Computed values

Formula & System & Functional & Remark & Result \\
\hline
the reaction CH3O* → CH3* + O* on Al/Co-terminated CoAl(110) & - & optB88-vdW//rev-vdW-DF2 & the same calculation in rev-vdW-DF2 missed its lab check & forward barrier E_a,fwd, referenced to the adsorbed reactant 1.44 eV \\
TiBr adsorbed on N/Ti-terminated TiN(100) & - & rev-vdW-DF2 & - & closest Ti(ads)–N(surf) contact 1.86 Å; d_min(Ti_ads-Ti_surf) 2.89 Å; closest Br(ads)–Ti(surf) contact 2.89 Å; length of the Ti–Br bond in the adsorbed state 2.48 Å \\
amorphous indium gallium zinc oxide with an atomic ratio of In:Ga:Zn = 2:1:1 & Zn atom (bonded to 4 O at 1.95 to 2.03 Å), defect-free, quenched sample 1 & r2SCAN with semicore states & such values missed their lab check; a learned potential made the glass & C_Q (e²qQ/h) of ⁶⁷Zn -21.2 MHz \\
w-AlN & carbon atom occupying a nitrogen lattice site neighboring a vacancy on the aluminum sublattice, charge -1, spin 1/2, about Cs symmetry, nucleus: N with 4 Al at 1.88 to 1.90 Å, 2.91 Å from the atom with the most spin, mean of 2 alike & r2SCAN on HSE06 geometries & this charge is never the stable one; in a test radical the isotropic part was over 25% off the all-electron value & ¹⁴N Fermi contact hyperfine constant 4.08 MHz; axial part b of the ¹⁴N hyperfine interaction (A∥ = a_iso + 2b) 2.27 MHz \\
β-Si3N4 & carbon interstitial defect, net spin 1 μB at charge -1 and 0 μB at charge -2, in a metastable form at charge -2 & DFT-HSE06 & such values missed their lab check & Franck–Condon shift d_FC in charge state -1, from the geometry of charge state -2 1.73 eV; Franck–Condon shift d_FC in charge state -2, from the geometry of charge state -1 0.94 eV \\
the gas-phase reaction CH3N(CH3)CH2CH2NCH2 → HN(CH3)2 + CH2CHNCH2 & - & PBE0-D3(BJ) & - & magnitude of the imaginary frequency at the transition state 1396 1/cm; r(C···H) of the scissile bond in the transition structure 1.622 Å; r(C···N) of the scissile bond in the transition structure 1.524 Å; nitrogen-hydrogen distance in the activated complex (bond being formed) 1.206 Å \\
the reaction cyclo[CH(SiI)CHCHCHCH]* → (Cp)* + SiI* on Si-terminated NbSi2(10-12) & - & RPBE//rev-vdW-DF2 & the barrier may be too low, as DFT didn't follow the whole path & forward barrier E_a,fwd, referenced to the adsorbed reactant 0.40 eV \\
gas-phase dissociative ionization e⁻ + Mg(OEt) → Mg + OEt⁺ (rearranged) + 2 e⁻ & - & B2GP-PLYP-D3(BJ)//ωB97X-D3(BJ) & not checked against measurements & 0 K thermochemical threshold energy 8.83 eV \\
surface-bound CH3NCH on aluminum-terminated RuAl(100) & - & rev-vdW-DF2 & - & Bader net charge Q_ads -0.97 e; ΔΦ (after minus before adsorption) at one adsorbate per 1.07 nm² -0.30 eV; wavenumber of the stiffest harmonic adsorbate mode 2997 1/cm \\
zircon (ZrSiO4) & magnesium atom occupying a zirconium lattice site & DFT-r2SCAN & - & no. of unpaired electrons for defect charge 0 0.0; no. of unpaired electrons for defect charge -1 1; no. of unpaired electrons for defect charge -2 0.0 \\
freestanding (-201)-oriented film of θ-phase Al2O3 (C2/m, 6 cation layers thick) & indexed on a 11.8 × 2.9 × 5.6 Å cell, bare & r2SCAN on r2SCAN+rVV10 geometries & not checked against measurements & specific surface energy (mean of both faces) 1.42 J m⁻²; energy relative to the bulk α (corundum, R-3c) phase 358.3 meV per cation; energy of the crystal that it was cut from relative to the bulk α (corundum, R-3c) phase 54.6 meV per cation; absolute value of the vacuum-level discontinuity across the film 0.00 eV \\
NF3 on hydroxylated rutile SnO2 (110) with 4.7 on-top OH and 4.7 bridging OH groups per nm² & coverage 0.78 per nm², intact & r2SCAN+rVV10 & - & minimum non-bonding separation of adsorbate N from surface O 2.88 Å; largest F-N bond length change upon adsorption 0.009 Å \\
amorphous InGaZnO4 with a low mass density of 4.75 g cm⁻³ & O atom (bonded to 2 Ga and 1 Zn; 3.84 Å from the defect) at interstitial H (charge +1; as a hydroxyl; nearest metals Zn at 2.4 Å, Ga at 2.5 Å, Ga at 2.6 Å, In at 2.8 Å and In at 3.0 Å) & DFT-r2SCAN & such values missed their lab check; a learned potential made the glass; includes a lasting rearrangement of the glass & ¹⁷O quadrupolar coupling constant C_Q 4.68 MHz; asymmetry parameter of the nuclear quadrupole interaction 0.70 \\
a-Ta2O5 slab with 4.7 surface OH per nm² & reaction Ru(tmm)(CO)3 → Ru(tmm)(CO)2* + CO (Ru(tmm)(CO)3 = tricarbonyl(trimethylenemethane)ruthenium) at a full inhibitor layer of ethanol (bound by EtOH + OH* → C2H5O* + H2O; 4.7 per nm²), 1.27 nm² cell & rev-vdW-DF2//r2SCAN+rVV10 & not checked against measurements; a surface atom is drawn up, over an unknown barrier; from a constrained structure, not a true saddle; one patch of a glass that a learned potential made; the slab has a lower form & E_TS relative to the separated reactants 3.20 eV; activation barrier from the adsorbed state 3.61 eV; transition-state energy difference between the inhibited and uninhibited surfaces (inhibited − uninhibited, each at its best site) 2.32 eV \\
a free-standing (001) film of 6 cation layers cut from monoclinic (P21/c) HfO2 & 2×1 cell, bare, doped with 2 Al for Hf and 1 O vacancy per 53 Å² cell, dopants in the middle layers & LDA on r2SCAN+rVV10 geometries & not checked against measurements & dissolution energy of α-Al₂O₃ in the host, with monoclinic HfO2 expelled 1.513 eV per Al; unsigned change in vacuum-level step relative to the undoped film 0.20 eV \\
the gas-phase dissociation CoH(chd) → Co(chd) + H & chd: 1,3-cyclohexadiene & PBE0-D3(BJ)//ωB97X-D3(BJ) & not checked against measurements; a ground state's spin is unsure & D_0 3.01 eV \\
reaction CH3OH* + O* → CH3O* + OH* on the Ru(10-15) surface & - & r2SCAN+rVV10//rev-vdW-DF2 & the same calculation in rev-vdW-DF2 missed its lab check; the barrier may be too low, as DFT didn't follow the whole path & E_a relative to separately adsorbed reactants 0.48 eV \\
gaseous MoHF3 & name: trifluorohydridomolybdenum & ωB97M-V//ωB97X-D3(BJ) & - & weight of Mo-centered 4d orbitals in the relaxed anion's excess-electron orbital 71 %; weight of F-centered 2p orbitals in the relaxed anion's excess-electron orbital 16 %; weight of H-centered 1s orbitals in the relaxed anion's excess-electron orbital 5 %; weight of Mo-centered 5s orbitals in the relaxed anion's excess-electron orbital 4 %; r.m.s. radius of the attached electron's orbital in the geometry-optimised anion 1.4 Å \\
silanol-terminated SiO2 (α-cristobalite, (101) face) with 4.9 single ≡Si–OH sites per nm² & C atom (bonded to H, 2 C and Mg; one of 8 alike) of intact adsorbed Mg(EtCp)2, coverage 0.61 per nm² & r2SCAN+rVV10 & - & d_C-H 1.08 Å; bond distance R(C–C) 1.41 Å; d_C-Mg 2.48 Å; z coordinate relative to the highest non-hydrogen atom of the slab without adsorbate 3.4 Å \\
a free-standing (111) film of 3 cation layers cut from monoclinic (P21/c) ZrO2 & in-plane lattice relaxed, with areas as cut, bare & r2SCAN+rVV10 & not checked against measurements & mean effective coordination number CN_eff for cation plane 1 from the top surface and its counterpart from the bottom surface 5.6; mean effective coordination number CN_eff for cation plane 2 from the top surface and its counterpart from the bottom surface 6.6 \\
gaseous V(SH)3 & name: tris(sulfanyl)vanadium & binary-encounter-Bethe (BEB) theory on Hartree-Fock orbitals with an ωB97M-V threshold & not checked against measurements; its ionization threshold is unsure; Hartree-Fock's electronic state may differ from DFT's & electron-impact TICS at 10 eV 0.134 Å²; electron-impact TICS at 12 eV 0.930 Å²; electron-impact TICS at 15 eV 3.18 Å²; electron-impact TICS at 20 eV 6.96 Å²; electron-impact TICS at 30 eV 11.4 Å²; electron-impact TICS at 50 eV 14.6 Å² \\
elementary step CO2* → CO* + O* on O-covered Rh(211) with 15.0 preadsorbed O atoms per nm² & 1.07 nm² cell & harmonic transition-state theory on r2SCAN+rVV10//rev-vdW-DF2 & the same calculation in rev-vdW-DF2 missed its lab check on clean surfaces' barriers; the barrier may be too high, as the path starts above the reactants' lowest state; the layer rearranges into a higher form than its reference, and a lower one may exist; the search may have missed a lower arrangement of the layer; the slab's lower magnetic state isn't used & log10 of the probability of reaction per impinging gas molecule at 300 °C, provided the layer does not block it -21.1 \\
gas-phase dissociative electron attachment e⁻ + SiCl(NHMe) → SiCl⁻ + NHMe & - & ωB97M-V//ωB97X-D3(BJ) & not checked against measurements & 0 K thermochemical threshold energy 3.23 eV \\
gaseous tris(dimethylamino)arsine (As(NMe2)3) & N atom (bonded to 2 C and As; one of 3 alike), isolated molecule & r2SCAN on r2SCAN+rVV10 geometries & - & Bader charge on N in the ground state -1.25 e; final-state partial charge on N from Bader analysis, including the charge of the core hole -1.17 e; initial-state N 1s CLS range over like atoms (max − min) 0.06 eV \\